Simulation summary

With transition-state theory on PBEsol, we obtain for an isolated Bi atom on H–Si(111) with one H bonded to every outermost Si atom (remark: the same calculation in r2SCAN+rVV10 missed its lab check on barriers; it has partly or wholly broken a bond of the surface; the prefactor is assumed, and may be tenfold off) a k_hop per path along the easiest direction (T = 25 °C) of 1.4e-05 s⁻¹, a k_hop per path along the easiest direction (T = 100 °C) of 0.062 s⁻¹, a k_hop per path along the easiest direction (T = 250 °C) of 960 s⁻¹ and a k_hop per path along the easiest direction (T = 400 °C) of 210000 s⁻¹.
With transition-state theory on RPBE with r2SCAN+rVV10's prefactor, we obtain for an individual Ni adatom on Au(111) at +1.5% (tensile) in-plane biaxial strain (remark: not checked against measurements) a k_hop per path along the easiest direction (T = 25 °C) of 3.6e+10 s⁻¹ and a k_hop per path along the easiest direction (T = 100 °C) of 9.1e+10 s⁻¹.
Calculations on a single Mn adatom on Pt(111) with transition-state theory on r2SCAN+rVV10 (remark: this method missed its lab check on barriers) yield a k_hop per path along the easiest direction (T = 25 °C) of 5.9e+09 s⁻¹, a k_hop per path along the easiest direction (T = 100 °C) of 2e+10 s⁻¹ and a k_hop per path along the easiest direction (T = 250 °C) of 8e+10 s⁻¹.
Calculations on an isolated Ni adatom on monolayer WSe₂ under 3% biaxial tensile strain with transition-state theory on rev-vdW-DF2 with r2SCAN+rVV10's prefactor (remark: the same calculation in r2SCAN+rVV10 missed its lab check on barriers; the adatom is metastable, as it's lower once it enters or rearranges the surface) yield a k_hop per path along the easiest direction (T = 25 °C) of 0.0043 s⁻¹, a k_hop per path along the easiest direction (T = 100 °C) of 4.6 s⁻¹, a k_hop per path along the easiest direction (T = 250 °C) of 13000 s⁻¹ and a k_hop per path along the easiest direction (T = 400 °C) of 1.1e+06 s⁻¹.
With transition-state theory on r2SCAN+rVV10, we obtain for a single W adatom on the Cu(100) surface whose outermost layer is one-quarter Mg (remark: not checked against measurements; a lower route may have been missed; the adatom is metastable, as it's lower once it enters or rearranges the surface; functionals disagree on its spin; the added element's arrangement is assumed) a k_hop per path along the easiest direction (T = 25 °C) of 0.33 s⁻¹, a k_hop per path along the easiest direction (T = 100 °C) of 130 s⁻¹, a k_hop per path along the easiest direction (T = 250 °C) of 120000 s⁻¹ and a k_hop per path along the easiest direction (T = 400 °C) of 5.4e+06 s⁻¹.
With transition-state theory on r2SCAN+rVV10, we obtain for one Ir ad-atom on Ir(111), θ_C = 1/4 (remark: not checked against measurements; the search for paths was incomplete; a lower route may have been missed; the added element's arrangement is assumed) a k_hop per path along the easiest direction (T = 25 °C) of 8.3e-18 s⁻¹, a k_hop per path along the easiest direction (T = 100 °C) of 8e-12 s⁻¹, a k_hop per path along the easiest direction (T = 250 °C) of 5.3e-05 s⁻¹ and a k_hop per path along the easiest direction (T = 400 °C) of 0.32 s⁻¹.
With transition-state theory on PBEsol with r2SCAN+rVV10's prefactor, we obtain for Au/Al(111) (single adatom, 3% biaxial compression) (remark: not checked against measurements; only a scale, as the barrier is under 3 kT) a k_hop per path along the easiest direction (T = 100 °C) of 6.9e+10 s⁻¹, a k_hop per path along the easiest direction (T = 250 °C) of 1.6e+11 s⁻¹ and a k_hop per path along the easiest direction (T = 400 °C) of 2.5e+11 s⁻¹.
Calculations on a single Zr adatom on monolayer WS2 with transition-state theory on r2SCAN+rVV10 (remark: this method missed its lab check on barriers; the adatom is metastable, as it's lower once it enters or rearranges the surface) yield a k_hop per path along the easiest direction (T = 25 °C) of 85000 s⁻¹, a k_hop per path along the easiest direction (T = 100 °C) of 3.6e+06 s⁻¹, a k_hop per path along the easiest direction (T = 250 °C) of 2.6e+08 s⁻¹ and a k_hop per path along the easiest direction (T = 400 °C) of 2.8e+09 s⁻¹.
Calculations on one vanadium atom adsorbed on the bare (001) face of β-phase Mo₂N with transition-state theory on r2SCAN+rVV10 with rev-vdW-DF2's prefactor (remark: this method missed its lab check on barriers; the slab's magnetism may be an artefact) yield a k_hop per path along the easiest direction (T = 25 °C) of 13000 s⁻¹, a k_hop per path along the easiest direction (T = 100 °C) of 660000 s⁻¹, a k_hop per path along the easiest direction (T = 250 °C) of 5.7e+07 s⁻¹ and a k_hop per path along the easiest direction (T = 400 °C) of 6.9e+08 s⁻¹.
With transition-state theory on PBEsol with r2SCAN+rVV10's prefactor, we obtain for a single Zn adatom on Os(0001) (remark: the same calculation in r2SCAN+rVV10 missed its lab check on barriers) a k_hop per path along the easiest direction (T = 25 °C) of 1.3e+10 s⁻¹ and a k_hop per path along the easiest direction (T = 100 °C) of 3.5e+10 s⁻¹.
Calculations on a single W adatom on the Mo(110) surface whose outermost layer is one-quarter Mn with transition-state theory on RPBE with PBEsol's prefactor (remark: not checked against measurements; the added element's arrangement is assumed) yield a k_hop per path along the easiest direction (T = 25 °C) of 0.0017 s⁻¹, a k_hop per path along the easiest direction (T = 100 °C) of 1.8 s⁻¹, a k_hop per path along the easiest direction (T = 250 °C) of 5100 s⁻¹ and a k_hop per path along the easiest direction (T = 400 °C) of 420000 s⁻¹.
With transition-state theory on PBEsol with r2SCAN+rVV10's prefactor, we obtain for an isolated Ag adatom on monolayer MoS₂ under 1.5% biaxial tensile strain (remark: the same calculation in r2SCAN+rVV10 missed its lab check on barriers) a k_hop per path along the easiest direction (T = 25 °C) of 4.3e+10 s⁻¹.
Calculations on a single Fe adatom on bare α-quartz SiO2(0001), closed by siloxane bridges with transition-state theory on PBEsol (remark: the same calculation in r2SCAN+rVV10 missed its lab check on barriers; the prefactor is assumed, and may be tenfold off; only a scale, as the barrier is under 3 kT) yield a k_hop per path along the easiest direction (T = 250 °C) of 9.3e+11 s⁻¹ and a k_hop per path along the easiest direction (T = 400 °C) of 2.1e+12 s⁻¹.
With transition-state theory on rev-vdW-DF2, we obtain for a single Pb adatom on bare TiN(111), ending in Ti (remark: the same calculation in r2SCAN+rVV10 missed its lab check on barriers; the search for paths was incomplete; a saddle lies slightly off the traced path; the program warned about an electronic state; only a scale, as the barrier is under 3 kT) a k_hop per path along the easiest direction (T = 100 °C) of 8.3e+10 s⁻¹, a k_hop per path along the easiest direction (T = 250 °C) of 1.7e+11 s⁻¹ and a k_hop per path along the easiest direction (T = 400 °C) of 2.5e+11 s⁻¹.
With transition-state theory on r2SCAN+rVV10, we obtain for an Au adatom on bare InAs(110) (remark: this method missed its lab check on barriers; the adatom is metastable, as it's lower once it enters or rearranges the surface; the program warned about an electronic state) a k_hop per path along the easiest direction (T = 25 °C) of 8.7e+09 s⁻¹ and a k_hop per path along the easiest direction (T = 100 °C) of 2.3e+10 s⁻¹.
Calculations on an isolated Ge atom adsorbed on the clean α-Al₂O₃(0001) surface with transition-state theory on PBEsol with r2SCAN+rVV10's prefactor (remark: the same calculation in r2SCAN+rVV10 missed its lab check on barriers) yield a k_hop per path along the easiest direction (T = 25 °C) of 840000 s⁻¹, a k_hop per path along the easiest direction (T = 100 °C) of 1.6e+07 s⁻¹, a k_hop per path along the easiest direction (T = 250 °C) of 4.7e+08 s⁻¹ and a k_hop per path along the easiest direction (T = 400 °C) of 3.1e+09 s⁻¹.
With transition-state theory on RPBE with r2SCAN+rVV10's prefactor, we obtain for a single Ta adatom on Nb(100) (remark: the same calculation in r2SCAN+rVV10 missed its lab check on barriers) a k_hop per path along the easiest direction (T = 25 °C) of 0.00072 s⁻¹, a k_hop per path along the easiest direction (T = 100 °C) of 1.0 s⁻¹, a k_hop per path along the easiest direction (T = 250 °C) of 3800 s⁻¹ and a k_hop per path along the easiest direction (T = 400 °C) of 370000 s⁻¹.
Calculations on a single Fe atom adsorbed on monolayer 1T-ZrS₂ with transition-state theory on rev-vdW-DF2 with r2SCAN+rVV10's prefactor (remark: the same calculation in r2SCAN+rVV10 missed its lab check on barriers) yield a k_hop per path along the easiest direction (T = 25 °C) of 5.8e-10 s⁻¹, a k_hop per path along the easiest direction (T = 100 °C) of 1.5e-05 s⁻¹, a k_hop per path along the easiest direction (T = 250 °C) of 1.7 s⁻¹ and a k_hop per path along the easiest direction (T = 400 °C) of 1100 s⁻¹.
Calculations on an isolated Na adatom on the clean (001) surface of tetragonal β-Mo₂N-type W₂N with transition-state theory on RPBE with rev-vdW-DF2's prefactor (remark: the same calculation in r2SCAN+rVV10 missed its lab check on barriers; the surface is metastable, as it has a lower form) yield a k_hop per path along the easiest direction (T = 25 °C) of 1.2e+10 s⁻¹ and a k_hop per path along the easiest direction (T = 100 °C) of 3.5e+10 s⁻¹.
Calculations on a single S adatom on W(100) with transition-state theory on RPBE with r2SCAN+rVV10's prefactor (remark: the same calculation in r2SCAN+rVV10 missed its lab check on barriers) yield a k_hop per path along the easiest direction (T = 25 °C) of 2800 s⁻¹, a k_hop per path along the easiest direction (T = 100 °C) of 200000 s⁻¹, a k_hop per path along the easiest direction (T = 250 °C) of 2.7e+07 s⁻¹ and a k_hop per path along the easiest direction (T = 400 °C) of 4.1e+08 s⁻¹.
Calculations on Au/Ru(0001) (single adatom, 3% biaxial compression) with transition-state theory on r2SCAN+rVV10 (remark: not checked against measurements; only a scale, as the barrier is under 3 kT) yield a k_hop per path along the easiest direction (T = 250 °C) of 1.1e+11 s⁻¹ and a k_hop per path along the easiest direction (T = 400 °C) of 1.8e+11 s⁻¹.
With transition-state theory on PBEsol, we obtain for an individual Al adatom on Rh(111) at +3% (tensile) in-plane biaxial strain (remark: not checked against measurements) a k_hop per path along the easiest direction (T = 25 °C) of 3.1e+08 s⁻¹, a k_hop per path along the easiest direction (T = 100 °C) of 2.1e+09 s⁻¹, a k_hop per path along the easiest direction (T = 250 °C) of 1.9e+10 s⁻¹ and a k_hop per path along the easiest direction (T = 400 °C) of 6.4e+10 s⁻¹.
With transition-state theory on r2SCAN+rVV10, we obtain for a Ga adatom on bare InP(110) (remark: this method missed its lab check on barriers) a k_hop per path along the easiest direction (T = 25 °C) of 2.7e+09 s⁻¹, a k_hop per path along the easiest direction (T = 100 °C) of 1e+10 s⁻¹ and a k_hop per path along the easiest direction (T = 250 °C) of 4.5e+10 s⁻¹.
Calculations on a single H adatom on bare CoSi2(111), ending in a Si-Co-Si trilayer with transition-state theory on RPBE with r2SCAN+rVV10's prefactor (remark: the same calculation in r2SCAN+rVV10 missed its lab check on barriers) yield a k_hop per path along the easiest direction (T = 25 °C) of 18000 s⁻¹, a k_hop per path along the easiest direction (T = 100 °C) of 1.2e+06 s⁻¹, a k_hop per path along the easiest direction (T = 250 °C) of 1.4e+08 s⁻¹ and a k_hop per path along the easiest direction (T = 400 °C) of 1.9e+09 s⁻¹.